DFT results

According to hybrid DFT (HSE06), RhSc6Te2 (P31m, #157) has a density of states within about 0.4 eV of the Fermi level of 0.743 states/eV per atom.
At the HSE12s level, the (110) surface of MnAl (Pm-3m) (14.4 Å film) shows a net moment of 1.94 μB/atom.
At the DFT (r2SCAN) level, the (100) facet of Al3V5 (I-4m2, #119) (5.5 Å thick film) shows a surface energy of 2.43 J/m2.
At the DFT (r2SCAN) level, a (10-10)-oriented film of AlSiO3 (film thickness ~8 Å, plane indexed on the ordered lattice) shows an electron affinity of 1.76 eV.
According to DFT (PBEsol), the (010) surface of Ti4Ni2P3 (Amm2) (5.4 Å film) has a theoretical band gap of 0.00 eV.
According to HSE06+BSE, Nb3Sr4LiO12 (Im-3m, #229) has a binding energy of the lowest direct exciton of 0.968 eV, an energy of the lowest bright exciton of 3.441 eV and a refractive index at 589 nm with excitons of 2.211.
According to DFT (r2SCAN), a neutral Zn vacancy (site 4 of 7) in HgZn7S4Te4 (P3m1) (48-atom cell) has a mean outward shift of the defect site's first shell of neighbours of 0.063 Å and a largest shift of a host atom of 0.246 Å.
According to mTASK, the (110) facet of ordered Hf0.5Ti0.5Ag (P4mm, #99) (7.1 Å thick film) has a density of states within about 0.2 eV of the Fermi level of 0.801 states/eV per atom.
According to DFT (r2SCAN), TiWB2 (Pmc21) has a density of states within about 0.4 eV of the Fermi level of 0.199 states/eV per atom.
According to hybrid DFT (HSE06), a neutral As vacancy defect (Vac(As)) in Ni4Zr3Sb2As2 (Fmm2, #42) (calculated in a cell of 33 atoms) (remark: doubtful: the moment doesn't fit the electron count, so bands are partly filled on this k-mesh) has a theoretical widest gap near the Fermi level of 0.418 eV, a theoretical gap between filled and empty levels of 0.000 eV, a net spin moment of the cell of 0.750 μB and a largest spin moment on one atom of 0.098 μB.
According to HISS, the (010) surface of Rh3CuZn2 (Cmmm) (18.9 Å film) has a theoretical band gap of 0.00 eV.
According to DFT (r2SCAN), the (110) facet of AlCo2Mo (Fm-3m, #225) (10.3 Å thick film) has a surface energy of 2.65 J/m2.